Task: estimate the HSE06 result for a Ti5Ge(010) slab (#65) (12.7 Å film).
Answer: D(E) averaged from about 0.2 eV below to about 0.2 eV above EF 0.846 states/eV per atom

Task: estimate the GGA-PBEsol result for the (101) surface of Ta5W4Zn (P4/mmm) (9.5 Å film).
Answer: D(E) averaged from about 0.2 eV below to about 0.2 eV above EF 0.712 states/eV per atom

Q: What does LDA give for a Pd6NiIn5(001) slab (#71) (19.4 Å film)?
A: The D(E) averaged from about 0.2 eV below to about 0.2 eV above EF is 0.482 states/eV per atom.

Task: estimate the HSE06 result for an Ag6ZnGa5(010) slab (#12) (13.1 Å film).
Answer: D(E) averaged from about 0.2 eV below to about 0.2 eV above EF 0.279 states/eV per atom

Q: What does LDA give for a freestanding sheet of TiSe2 (#166) (2 layers)?
A: The D(E) averaged from about 0.2 eV below to about 0.2 eV above EF is 0.303 states/eV per atom.

Task: estimate the vdW-DF2 result for a (010)-cut slab of V2FePt3 (about 11 Å thick ({110} on the underlying tetragonal axes)) (remark: not the ground state; doubtful).
Answer: D(E) averaged from about 0.2 eV below to about 0.2 eV above EF 1.076 states/eV per atom, spin polarization near the Fermi level -26.03 % and maximum local spin moment 2.494 μB

Task: estimate the HISS result for Heusler GdPd2In.
Answer: D(E) averaged from about 0.2 eV below to about 0.2 eV above EF 0.448 states/eV per atom, spin polarization near the Fermi level -5.71 % and maximum local spin moment 7.117 μB

Task: estimate the TM result for a (100)-cut slab of Ta2WB2 (about 12 Å thick (on the ordered crystal's own axes)).
Answer: D(E) averaged from about 0.2 eV below to about 0.2 eV above EF 0.455 states/eV per atom

Task: estimate the BEEF-vdW result for a (110)-cut slab of Pt3Ag7 (about 9 Å thick ({111} on the underlying cubic axes)).
Answer: D(E) averaged from about 0.2 eV below to about 0.2 eV above EF 0.501 states/eV per atom

Task: estimate the GGA-PBEsol result for a Zr4CuAs(101) slab (#124) (8.3 Å film).
Answer: D(E) averaged from about 0.2 eV below to about 0.2 eV above EF 1.101 states/eV per atom

Q: What does BEEF-vdW give for a MgAu6Zn5(001) slab (#71) (13.1 Å film)?
A: The D(E) averaged from about 0.2 eV below to about 0.2 eV above EF is 0.272 states/eV per atom.

Q: What does r²SCAN give for a WFe2Al(110) slab (#123) (4.0 Å film)?
A: The D(E) averaged from about 0.2 eV below to about 0.2 eV above EF is 0.647 states/eV per atom, the spin polarization near the Fermi level is 12.55 % and the maximum local spin moment is 2.626 μB.

Task: estimate the GGA-PBEsol result for a TiNb2Ru3(11-20) slab (#164) (8.8 Å film) (remark: doubtful).
Answer: D(E) averaged from about 0.2 eV below to about 0.2 eV above EF 0.644 states/eV per atom

Q: What does OFR2 give for the (110) surface of Nb3Ni2 (I4/mmm) (4.5 Å film)?
A: The D(E) averaged from about 0.2 eV below to about 0.2 eV above EF is 1.239 states/eV per atom.

Q: What does HSE06 give for the (10-10) surface of MoPt5 (P-62m) (12.4 Å film)?
A: The D(E) averaged from about 0.2 eV below to about 0.2 eV above EF is 0.763 states/eV per atom.

Task: estimate the GGA-PBEsol result for the (001) surface of RuPd2NiGe2 (P42/nmc) (19.1 Å film).
Answer: D(E) averaged from about 0.2 eV below to about 0.2 eV above EF 0.936 states/eV per atom

Task: estimate the r²SCAN result for a V6Mo(100) slab (#12) (4.4 Å film).
Answer: D(E) averaged from about 0.2 eV below to about 0.2 eV above EF 1.150 states/eV per atom

Q: What does HSE06 give for an In3AsS2(100) slab (#71) (7.9 Å film)?
A: The D(E) averaged from about 0.2 eV below to about 0.2 eV above EF is 0.133 states/eV per atom.

Q: What does GGA-PBEsol give for a Zr2Ti2CrN5(110) slab (#139) (6.6 Å film)?
A: The D(E) averaged from about 0.2 eV below to about 0.2 eV above EF is 0.328 states/eV per atom, the spin polarization near the Fermi level is -5.55 % and the maximum local spin moment is 2.644 μB.

Task: estimate the GGA-PBEsol result for the (110) surface of MnPt3Cu (Cmcm) (7.6 Å film) (remark: not the ground state).
Answer: D(E) averaged from about 0.2 eV below to about 0.2 eV above EF 0.870 states/eV per atom, spin polarization near the Fermi level 24.45 % and maximum local spin moment 3.861 μB

Q: What does GGA-PBEsol give for the (311) surface of L12 PdCu3 (Pm-3m) (6.6 Å film) (remark: doubtful)?
A: The D(E) averaged from about 0.2 eV below to about 0.2 eV above EF is 0.367 states/eV per atom.

Task: estimate the WC result for the (010) surface of Au6CuAl2 (Fmmm) (11.2 Å film).
Answer: D(E) averaged from about 0.2 eV below to about 0.2 eV above EF 0.297 states/eV per atom

Q: What does BEEF-vdW give for Y2ScIn2 (#127)?
A: The D(E) averaged from about 0.2 eV below to about 0.2 eV above EF is 0.980 states/eV per atom.

Task: estimate the WC result for Ag3Te (#194).
Answer: D(E) averaged from about 0.2 eV below to about 0.2 eV above EF 0.207 states/eV per atom